DFT results

With r²SCAN+D3(BJ), we obtain for the neutral point defect Sn_Cu in SnZn8Cu4 (C2/m) (simulation box of 26 atoms) a density of states within about 0.4 eV of the Fermi energy of 0.295 states/eV per atom.
Calculations on the point defect Sr_Ba in TaBaSe3 (P6_3/mmc) (1 in every 6 substituted) with PBEsol yield a density of states within about 0.4 eV of the Fermi energy of 0.369 states/eV per atom.
With MS1, we obtain for a neutral Li vacancy (site 2 of 2) in Li3AlGa2O6 (C2/m) (36-atom cell, from the pure elements) a defect formation enthalpy ΔHf of 5.07 eV.
Calculations on the neutral point defect B_i in In2PtHf6 (P-62m) (simulation box of 27 atoms) with PBEsol yield a density of states within about 0.4 eV of the Fermi energy of 0.829 states/eV per atom.
Calculations on the neutral point defect V_Sc in Rh3FeSc4 (I4/mmm) (32-atom host supercell, chemical potentials taken from the elemental phases) with TM (remark: doubtful: it includes the strain energy of another functional's geometry) yield a defect formation enthalpy ΔHf of 4.45 eV.
With r2SCAN, we obtain for a neutral Ir vacancy in IrNiSi (P4/nmm) (24-atom cell, from the pure elements) a defect formation enthalpy ΔHf of 0.45 eV.
Calculations on Mo2V(001) (C2/m) (d_slab = 17.4 Å) with r2SCAN yield a density of states within about 0.2 eV of the Fermi energy of 0.640 states/eV per atom.
With HSE06, we obtain for PdPtZr2 (Pmn2_1) a ΔEf of -1.03 eV per atom.
With LDA, we obtain for the (100) surface of Ir8Ni (I4/mmm) (8.1 Å film) a γ_surf of 4.03 J/m².
Calculations on Ag5Cu2 (C2/m) with PBEsol (remark: doubtful: the k-mesh, or the interpolation on it, may be too coarse) yield a unit-cell parameter a of 4.851 Å and a unit-cell parameter b of 2.813 Å.
Calculations on Ga4Ir2Sc (R-3m) with r2SCAN yield a unit-cell parameter a of 4.319 Å, a c-axis lattice parameter of 20.82 Å, a ρ_calc of 10.49 g/cm3, an avg. NN distance rNN of 2.558 Å and a shortest interatomic contact of 2.517 Å.
With r2SCAN, we obtain for the point defect Y_Ba (site 1 of 3) in hexagonal perovskite Ta4Ba5O15 (1 in every 5 substituted) (remark: doubtful) a total spin moment per cell of 0.250 μ_B and a largest on-site spin moment of 0.056 μ_B.
Calculations on the (11-20) surface of FeCo2Ni4 (R3m) (3.7 Å film) with r2SCAN yield a total magnetic moment per atom of 1.45 μB per atom.
With r2SCAN, we obtain for LaAuPt2 (Cmcm) a density of states within about 0.4 eV of the Fermi energy of 0.504 states/eV per atom.
With r2SCAN, we obtain for the neutral point defect Te_Pt (next to 2 Ag and 4 Te) in AgPt2Te3 (P-3m1) (simulation box of 36 atoms) a mean outward displacement of first-shell atoms from the defect site of 0.262 Å and a maximum atomic displacement in the host lattice of 0.336 Å.
With r2SCAN, we obtain for Ag2O3(110) (Fdd2) (d_slab = 16.2 Å) an avg. NN distance rNN of 1.983 Å, a geometric slab thickness excluding atomic radii of 15.19 Å and a shortest interatomic contact of 1.949 Å.
Calculations on the point defect Cd_In (site 1 of 3) in In6Ir (P4/mmm) (1 in every 24 substituted) with r²SCAN+SOC yield a density of states within about 0.4 eV of the Fermi energy of 0.415 states/eV per atom.
With r2SCAN, we obtain for AlPd3Sc2(10-10) (P-3m1) (d_slab = 11.7 Å) an avg. NN distance rNN of 2.659 Å, a geometric slab thickness excluding atomic radii of 10.47 Å and a shortest interatomic contact of 2.571 Å.
With r²SCAN+D4, we obtain for Fr2Te3 (Cmc2_1) an effective mass of electrons of 0.40 m0.
Calculations on the point defect Cs_Rb in RbH3O2 (Cmc2_1) (1 in every 6 substituted) with evGW0@r²SCAN yield a theoretical widest DOS gap near the Fermi level EF of 7.306 eV and a theoretical occupied-unoccupied gap of 7.306 eV.
Calculations on Pt3Fe2Mo(110) (P4/mmm) (d_slab = 7.6 Å) with LDA (remark: doubtful: it includes the strain energy of another functional's geometry) yield a γ_surf of 3.08 J/m².
With SCAN, we obtain for the point defect W_Ti in B11 AgTi (1 in every 16 substituted) (remark: doubtful: it includes the strain energy of another functional's geometry) a substitution energy E_sub of 1.33 eV.
With r2SCAN, we obtain for PdNbSi(010) (Pnma) (d_slab = 9.4 Å) an avg. NN distance rNN of 2.487 Å, a geometric slab thickness excluding atomic radii of 7.692 Å and a shortest interatomic contact of 2.369 Å.
With PBEsol, we obtain for Mo6CuPt (Pm-3) a Debye temperature (elastic) of 418.1 K.
With LDA, we obtain for the point defect Pb_In (next to 2 Ir) in In4IrBa (Pmma) (1 in every 16 substituted) (remark: doubtful: it includes the strain energy of another functional's geometry) a substitution energy E_sub of 0.71 eV.
With SevenNet-l3i5 (machine-learned potential), we obtain for Cs2AlH4F (P4/mmm) a B0 of 14 GPa.
With r2SCAN, we obtain for the (11-20) surface of Ti3Ru4Zn (R-3m) (8.6 Å film) a work function φ of 4.62 eV.
With PET-OMat-S (machine-learned potential), we obtain for Ni2Nb (P6_3/mmc) a ΔEf of -0.19 eV per atom.
With HSE06, we obtain for the point defect Ba_Cs (10-fold site) in CsPH (P1) (1 in every 12 substituted) a substitution energy E_sub of 0.25 eV.
Calculations on the (010) surface of ZnGaNO (Pmc21) (5.6 Å film) with HSE12s yield an E_vac − E_CBM of 3.69 eV.
With LDA, we obtain for Pt2LaMg2(100) (I4/mmm) (d_slab = 10.2 Å) a work function φ of 3.75 eV.
With HSE06, we obtain for PtCo(001) (P4/nmm) (d_slab = 7.2 Å) (remark: doubtful: the cells may be in different spin or electronic states, so their differences needn't come from the stated change) a density of states within about 0.2 eV of the Fermi energy of 0.334 states/eV per atom, a spin polarization near the Fermi level of -24.07 % and a largest on-site spin moment of 2.259 μ_B.